DFT results

## ZnO (zinc(II) oxide), Al-Ag pair (Al_Zn–Ag_Zn), charge 0, atom: Al with 4 O at 1.74 to 1.80 Å, part of the defect
PBEsol ΔSCF on r2SCAN geometries results
remark: such values missed their lab check, which had only other elements
Al 2p core-level shift with respect to Al_Zn in the +1 charge state: -0.55 eV

## a-Si3N4 whose surface holds 4.3 F and 4.3 NH per nm², surface N atom (bonded to H and 2 Si, and to Ga of the adsorbate; 0.8 Å below the adsorbate-free surface's top heavy atom) beside intact adsorbed GaMe3, θ = 0.86 nm⁻²
r2SCAN on r2SCAN+rVV10 geometries results
remark: one small patch, and a learned potential made the glass; the surface is metastable, as it has a lower form
ground-state q_Bader(N): -1.94 e
Bader atomic charge q(N) in the core-hole final state, hole charge counted: -1.63 e

## AlN (aluminum nitride), Ni atom occupying an Al lattice site (Ni_Al), charge -1, spin 1, about Cs symmetry, nucleus: Ni with 4 N at 2.01 to 2.03 Å, part of the defect and with the most spin
r2SCAN on HSE06 geometries results
N↑ − N↓ in the atom's Voronoi cell: 1.619 electrons

## the gas-phase protolysis Ta(NH2)3I2 + NH3 → Ta(NH2)4I + HI
transition-state theory with Eckart tunneling on PBE0-D3(BJ)//ωB97X-D3(BJ) results
remark: the same calculation in ωB97M-V missed its lab check on rates
log₁₀ of the second-order rate constant (cm³ molecule⁻¹ s⁻¹) in the infinite-pressure limit at 100 °C: -17.6
log₁₀ of the second-order rate constant (cm³ molecule⁻¹ s⁻¹) in the infinite-pressure limit at 200 °C: -16.5
log₁₀ of the second-order rate constant (cm³ molecule⁻¹ s⁻¹) in the infinite-pressure limit at 300 °C: -15.9
log₁₀ of the second-order rate constant (cm³ molecule⁻¹ s⁻¹) in the infinite-pressure limit at 400 °C: -15.4